First-principles data

| compound | method | VBO (HfZrO4 relative to K2PdCl4) [eV] | CBO (HfZrO4 relative to K2PdCl4) [eV] |
|---|---|---|---|
| triclinic HfZrO4(101) [baddeleyite (-101)]/tetragonal K2PdCl4(201) heterointerface | r2SCAN+rVV10 with HSE06 band edges | 0.350 | 2.67 |